Simulation summary

Q: What does DFT-r2SCAN give for the (211) surface plane of cubic Y4Ge3 [I-43d]?
A: The ΔE_ads of undissociated H2 at the r²SCAN level is -0.18 eV.

Task: estimate the DFT-r2SCAN result for the (110) surface of Co2HfGa [Fm-3m].
Answer: ΔE_ads of undissociated H2 at the r²SCAN level -0.23 eV

Q: What does DFT-r2SCAN give for the (100) surface of TiSnO4 [Cmmm]?
A: The ΔE_ads of undissociated H2 at the r²SCAN level is -0.26 eV.

Q: What does DFT-r2SCAN give for the (110) surface plane of spinel Sc2MgSe4 [Fd-3m]?
A: The ΔE_ads of undissociated H2 at the r²SCAN level is -0.19 eV.

Q: What does DFT-r2SCAN give for the (110) surface of Y3BBr3 [I4132]?
A: The ΔE_ads of undissociated H2 at the r²SCAN level is -0.22 eV.

Task: estimate the DFT-r2SCAN result for the (010) surface plane of orthorhombic CaGeO3 perovskite.
Answer: ΔE_ads of undissociated H2 at the r²SCAN level -0.16 eV

Q: What does DFT-r2SCAN give for the (111) surface of Zn2Te3O8 [C2/c]?
A: The ΔE_ads of undissociated H2 at the r²SCAN level is -0.11 eV.

Task: estimate the DFT-r2SCAN result for the (001) surface of SmMoO4Cl [C2/m].
Answer: ΔE_ads of undissociated H2 at the r²SCAN level -0.15 eV

Task: estimate the DFT-r2SCAN result for the (001) surface of Ti5Nb3 [Pmm2].
Answer: ΔE_ads of undissociated H2 at the r²SCAN level -0.26 eV

Task: estimate the DFT-r2SCAN result for the (001) surface plane of tetragonal Ni2Sr3O6 [I4/mmm].
Answer: ΔE_ads of undissociated H2 at the r²SCAN level -0.08 eV

Task: estimate the DFT-r2SCAN result for the (100) surface of CdZn2Se3 [Imm2].
Answer: ΔE_ads of undissociated H2 at the r²SCAN level -0.06 eV

Q: What does DFT-r2SCAN give for the (100) surface of KMgAs [P4/nmm]?
A: The ΔE_ads of undissociated H2 at the r²SCAN level is -0.08 eV.

Task: estimate the DFT-r2SCAN result for the (001) surface plane of tetragonal Ta4N5 [I4/m].
Answer: ΔE_ads of undissociated H2 at the r²SCAN level -0.22 eV

Task: estimate the DFT-r2SCAN result for the (201) surface plane of monoclinic Ti4Ce7O6Se12 [Cm].
Answer: ΔE_ads of undissociated H2 at the r²SCAN level -0.17 eV

Task: estimate the DFT-r2SCAN result for the (001) surface of Y4P3Se [I4/mmm].
Answer: ΔE_ads of undissociated H2 at the r²SCAN level -0.17 eV

Task: estimate the DFT-r2SCAN result for the (211) surface of YPd2O4 [I41/a].
Answer: ΔE_ads of undissociated H2 at the r²SCAN level -0.75 eV

Task: estimate the DFT-r2SCAN result for the (100) surface plane of cubic RhBiSe [P2_13].
Answer: ΔE_ads of undissociated H2 at the r²SCAN level -0.46 eV

Task: estimate the DFT-r2SCAN result for the (010) surface of Cs5Au6 [Cmmm].
Answer: ΔE_ads of undissociated H2 at the r²SCAN level -0.06 eV

Task: estimate the DFT-r2SCAN result for the (001) surface plane of tetragonal TiSc4N4 [I4/m].
Answer: ΔE_ads of undissociated H2 at the r²SCAN level -0.08 eV

Q: What does DFT-r2SCAN give for the (110) surface of Sc4HfN5 [I4/mmm]?
A: The ΔE_ads of undissociated H2 at the r²SCAN level is -0.14 eV.

Task: estimate the DFT-r2SCAN result for the (111) surface plane of orthorhombic RuCaO4 [Pbcn].
Answer: ΔE_ads of undissociated H2 at the r²SCAN level -0.12 eV

Task: estimate the DFT-r2SCAN result for the (010) surface plane of monoclinic CdCu2GeSe3S [Cm].
Answer: ΔE_ads of undissociated H2 at the r²SCAN level -0.08 eV

Q: What does DFT-r2SCAN give for the (310) surface plane of tetragonal Ti8GaN4 [I4/m]?
A: The ΔE_ads of undissociated H2 at the r²SCAN level is -0.55 eV.

Q: What does DFT-r2SCAN give for the (100) surface plane of tetragonal Zn4Ir2Ac [P4_2/mnm]?
A: The ΔE_ads of undissociated H2 at the r²SCAN level is -0.10 eV.

Q: What does DFT-r2SCAN give for the (101) surface of ZrCuSn [Pnma]?
A: The ΔE_ads of undissociated H2 at the r²SCAN level is -0.55 eV.

Task: estimate the DFT-r2SCAN result for the (001) surface plane of tetragonal Y4As3Se [I4/mmm].
Answer: ΔE_ads of undissociated H2 at the r²SCAN level -0.16 eV

Q: What does DFT-r2SCAN give for the (110) surface plane of tetragonal GaCaN [P4/nmm]?
A: The ΔE_ads of undissociated H2 at the r²SCAN level is -0.07 eV.

Q: What does DFT-r2SCAN give for the (100) surface plane of NaCl-type NdSe?
A: The ΔE_ads of undissociated H2 at the r²SCAN level is -0.12 eV.

Q: What does DFT-r2SCAN give for the (010) surface plane of orthorhombic AlGdO3?
A: The ΔE_ads of undissociated H2 at the r²SCAN level is -0.17 eV.

Task: estimate the DFT-r2SCAN result for the (10-1) surface of LaNb3O9 [P21/m].
Answer: ΔE_ads of undissociated H2 at the r²SCAN level -0.11 eV

Q: What does DFT-r2SCAN give for the (111) surface of Mo3Mn3C [Fd-3m]?
A: The ΔE_ads of undissociated H2 at the r²SCAN level is -0.40 eV.

Task: estimate the DFT-r2SCAN result for the (10-10) surface plane of hexagonal CuZr5Sb3 [P6_3/mcm].
Answer: ΔE_ads of undissociated H2 at the r²SCAN level -0.32 eV